Formula & Symmetry & Case & Theory & Remark & Surface energy [J/m²] \\
\hline
rhombohedral NaSmS$_2$ & R$\bar{3}$m & (0001) surface plane & r2SCAN meta-GGA & - & 0.53 \\
orthorhombic NbW$_2$CoB$_3$ & Cmcm & (010) surface plane & r2SCAN meta-GGA & - & 3.52 \\
Fe4CoPt2Ga & P4/mmm & (113) surface & r2SCAN meta-GGA & - & 1.99 \\
hexagonal Ti$_3$C & P6$_3$/mmc & (0001) surface plane & r2SCAN meta-GGA & - & 1.87 \\
CuNb2Br2F12 & P-1 & (01-1) surface & r²SCAN+rVV10 & - & 0.21 \\
epsilon-InSe & - & (10$\bar{1}$2) surface plane & r²SCAN+rVV10 & may be polar & 0.68 \\
cubic ScPdAs & F$\bar{4}$3m & (331) surface plane & r2SCAN meta-GGA & may be polar & 1.52 \\
orthorhombic Zr$_4$TaWTc$_4$C$_5$ & Pmmn & (100) surface plane & r2SCAN meta-GGA & - & 1.99 \\
triclinic YZr$_4$O$_9$ & P1 & (110) surface plane & r2SCAN meta-GGA & - & 1.16 \\
tetragonal Ti$_4$MnIn$_2$Al & P4/mmm & (111) surface plane & r2SCAN meta-GGA & - & 1.58 \\
tetragonal LiGaS$_2$ & I$\bar{4}$2d & (310) surface plane & r2SCAN meta-GGA & - & 0.45 \\
orthorhombic La$_4$BiO$_4$I & Cmmm & (311) surface plane & r2SCAN meta-GGA & - & 0.64 \\
trigonal ZrTiVMn$_3$ & P$\bar{3}$m1 & (11$\bar{2}$2) surface plane & r2SCAN meta-GGA & - & 2.05 \\
hexagonal Sc$_3$Pt$_2$In$_3$ & P$\bar{6}$2m & (10$\bar{1}$0) surface plane & r2SCAN meta-GGA & - & 1.31 \\
hexagonal Zr$_3$Ti$_3$MnSb$_2$ & P$\bar{6}$2m & (11$\bar{2}$1) surface plane & r2SCAN meta-GGA & - & 1.57 \\
orthorhombic ordered AuGa$_{1.5}$Al$_{0.5}$ & C222$_1$ & (110) surface plane & r2SCAN meta-GGA & - & 0.96 \\